DFT results

parallel bilayer of GaSe-type AlSe on HfSe2 in AbC CaaC stacking, stacking written from the bottom layer up, anion sites capitalized, lattice mismatch fully accommodated by strain by r2SCAN+rVV10 (remark: not checked against measurements) => energy relative to AbC AbbA stacking 70.31 meV per unit cell, vdW gap d_vdW (atomic plane to atomic plane) 3.853 angstrom, electrostatic potential jump from the vacuum below to the vacuum above 104.3 mV
bilayer of GaSe-type GaInS2 (S-Ga-In-S from the bottom) on ZrS2 in AbC CaaC stacking, stacking written from the bottom layer up, anion sites capitalized, lattice mismatch fully accommodated by strain by rev-vdW-DF2 (remark: not checked against measurements) => energy relative to AbC AbbA stacking 76.62 meV per unit cell, vdW gap d_vdW (atomic plane to atomic plane) 3.585 angstrom, electrostatic potential jump from the vacuum below to the vacuum above -232.2 mV
a parallel bilayer of GaSe-type AlS on PtS2 midway between AbC AbbA and AbC BccB stacking, sites lettered from the bottom, anions in capitals, strained to a common lattice by optB86b-vdW (remark: not checked against measurements) => energy relative to AbC AbbA stacking 17.97 meV per unit cell, vdW gap d_vdW (atomic plane to atomic plane) 3.169 angstrom, electrostatic potential jump from the vacuum below to the vacuum above 171.8 mV
a bilayer of GaSe-type GaInS2 (S-In-Ga-S from the bottom) on HfSe2 with its upper layer shifted 7/12 of the cell's long diagonal from AbC CaaC stacking, sites lettered from the bottom, anions in capitals, strained to a common lattice, AbC AbbA is at 1/3 by r2SCAN+rVV10 (remark: not checked against measurements) => energy relative to AbC AbbA stacking 15.78 meV per unit cell, vdW gap d_vdW (atomic plane to atomic plane) 3.218 angstrom, electrostatic potential jump from the vacuum below to the vacuum above 353.2 mV
bilayer of GaSe-type Ga2SSe (S-Ga-Ga-Se from the bottom) on HfS2 midway between AbC AbbA and AbC BccB stacking, stacking written from the bottom layer up, anion sites capitalized, lattice mismatch fully accommodated by strain by LDA (remark: not checked against measurements) => energy relative to AbC AbbA stacking 24.24 meV per unit cell, vdW gap d_vdW (atomic plane to atomic plane) 3.040 angstrom, electrostatic potential jump from the vacuum below to the vacuum above 265.1 mV
bilayer of GaSe-type GaInS2 (S-Ga-In-S from the bottom) on SnSe2 midway between AbC AbbA and AbC BccB stacking, stacking written from the bottom layer up, anion sites capitalized, lattice mismatch fully accommodated by strain by LDA (remark: not checked against measurements) => energy relative to AbC AbbA stacking 21.45 meV per unit cell, vdW gap d_vdW (atomic plane to atomic plane) 3.052 angstrom, electrostatic potential jump from the vacuum below to the vacuum above -276.1 mV